Computed values

When the reaction O-H* + MoCl5 → O-MoCl4* + HCl at a full inhibitor layer of aniline (bound by aniline + OH* → C6H6N* + H2O; 4.2 per nm²), less one molecule per cell, on Cu₂O(100) surface bearing 5.6 bridging OH groups per nm², representing the native oxide of copper (1.43 nm² cell) is calculated with optB88-vdW//r2SCAN+rVV10 (remark: not checked against measurements; an unconfirmed saddle; the adsorbed precursor is ionized, so this holds only at about one per cell), the activation energy from the adsorbed state is 1.28 eV.
We ran DFT (r2SCAN) on near-interface Ge_Ga plus H in an a-HfO₂/a-InGa₃Zn₂O₈ stack (3.3 Å into the amorphous InGa3Zn2O8 from interface 1) (remark: one site in one model; this method missed its lab check) and found that its O–H bond length in charge state +2 is 0.982 angstrom, its harmonic O-H stretch frequency at charge +2 is 3442 cm-1, its anharmonic ν(O-H), q = +2 is 3189 cm-1, its harmonic vibrational frequency of the O-D stretch, charge +2 is 2506 cm-1 and its anharmonically corrected O-D stretch wavenumber for charge state +2 is 2373 cm-1.
We ran hybrid DFT (HSE06) on V_N-In_Ga in wurtzite GaN [P6₃mc] (net spin 1 μB at charge +2 and 0 μB at charge +1) and found that its (2+/+) charge transition level above the VBM is 0.08 eV and its (2+/+) charge transition level below the CBM is 3.13 eV.
We ran ωB97M-V/SMD//B3LYP-D4 on the second intermediate in the aqueous cleavage of the Si-H bond of Si(GeH3)2(OH)-H (a cluster model of SiGe) by F⁻ (3 further explicit waters, etchant at 1 mol/L, associative path; at this point: with the bond broken and a new group on the center) and found that its partial charge on the central Si from IAO population analysis is 1.19 e, its IAO charge on the leaving H is -0.64 e and its WBI of the newly formed Si–F bond is 0.58.
When a Ga atom (bonded to 4 O; 3.61 Å from the defect) at interstitial H (charge -1; as H on metal; nearest metals In at 1.7 Å, Zn at 2.5 Å, Ga at 2.7 Å, Ga at 2.7 Å and Ga at 3.6 Å) in amorphous InGaZnO4 (cooled at 3 K/ps) is calculated with HSE06 on r2SCAN geometries (remark: such values missed their lab check; a learned potential made the glass; usually not the lowest form at this charge; includes a lasting rearrangement of the glass), the quadrupole interaction constant C_Q of the ⁷¹Ga nucleus is 18.8 MHz.
When one additional F atom incorporated in an amorphous Ti₄₂Si₈N₅₀ matrix (in one cell, at the highest saddle of the easiest endless path, with nearby atoms Si 1.71, Ti 2.23, Ti 2.40, Ti 2.42 Å away) is calculated with DFT (r2SCAN) (remark: a learned potential made the glass; no mode is imaginary here, as the unstable one also moves the host), the F vibrational frequency (frozen host, lowest of three modes) is 168 cm-1, the ν2 of F (fixed host, ν1 ≤ ν2 ≤ ν3) is 259 cm-1 and the fluorine vibrational wavenumber in the fixed host (highest of three modes) is 537 cm-1.
We ran scalar-relativistic PBE0 on an isolated pair of neutral Se and Mo atoms (lowest electronic state found, classical scattering by the repulsive part of the potential, by centre-of-mass energy) (remark: not checked against measurements) and found that its transport cross section at 100 eV is 4.59 Å², its transport cross section at 300 eV is 2.88 Å², its transport cross section at 1000 eV is 1.53 Å² and its transport cross section at 3000 eV is 0.815 Å².
We ran r2SCAN+rVV10 on rescaled PBEsol geometries on Al₃Sc(112) (L12 structure, unreconstructed, vicinal to (111), second lowest-energy edge termination in PBEsol at midway chemical potentials, whose least coordinated atom is Al with 7 neighbours, with 0.33 fewer Sc atoms per period than the crystal and its terraces would have) (remark: not checked against measurements) and found that its γ_surf (chemical potentials midway between the pure elements' limits) is 1.8 J m-2.
We ran r2SCAN+rVV10 on rescaled rev-vdW-DF2 geometries on F in place of one Al atom 2.4 Å below the Al(111) surface (F relaxes off the site) (remark: the same calculation in rev-vdW-DF2 missed its lab check on pure metals; metastable, as the impurity lies lower away from the site) and found that its substitution energy of F for Al (F referenced to gas-phase HF minus ½ H₂, Al to solid Al) is 0.10 eV and its impurity segregation energy, E(this site) − E(same site type 4.7 Å deep) is -0.18 eV.
We ran r2SCAN+rVV10 on the reaction NH3(g) → NH2* + H* (dissociative adsorption) at facing atoms of two dimer rows (bare Si and bare Si) on clean Si(001)-2×1 (2.36 nm² cell) (remark: this method missed its lab check on barriers; the path was followed in a higher electronic state) and found that its energy barrier relative to the adsorbed reactants is 1.24 eV, its transition state energy ETS referenced to the non-interacting reactants is -0.42 eV and its reverse activation energy is 1.81 eV.
When SiIN(CH₃)₂(a) → N(CH₃)₂(a) + SiI(a) on the Si-terminated (111) surface of TiSi₂ with the C54 structure is calculated with harmonic transition-state theory on optB88-vdW//rev-vdW-DF2 (remark: the same calculation in rev-vdW-DF2 missed its lab check on barriers), the log10 of the forward rate coefficient in s⁻¹ at 200 °C is 6.7, the log10 of the forward rate coefficient in s⁻¹ at 300 °C is 7.8 and the log10 of the forward rate coefficient in s⁻¹ at 400 °C is 8.5.
We ran PBEsol + Landauer transport on Co at the Σ27 (115)[1-10] symmetric tilt grain boundary in fcc Cu (substituting for Cu, 3.01 solute atoms per nm²) (remark: the same calculation in r2SCAN missed its lab check on pure metals' clean boundaries; may depend on the cell's size; the solute hardly binds there; the solute's site lies off the boundary plane; the functionals differ widely on the added resistance; what a magnetic solute adds depends strongly on the functional; may not be converged; the boundary changed form in its last relaxation) and found that its excess specific resistance relative to the clean boundary is 0.129 fΩ m², its specific resistance is 0.251 fΩ m², its average probability of electron reflection is 22.1 % and its area-normalised Landauer conductance, G/A is 0.8824 ×10¹⁵ S/m².